- one Zr atom filling a single Al vacancy 4.2 Å beneath the Al/Ru-terminated (110) facet of RuAl: rev-vdW-DF2 Zr height above the topmost atoms of the clean surface -4.19 angstrom, Zr displacement from the ideal lattice site 0.02 angstrom, closest zirconium–ruthenium contact distance 2.66 angstrom, closest zirconium–aluminum contact distance 3.00 angstrom, Bader charge of the zirconium atom 1.43 e, max. host atom displacement 0.12 angstrom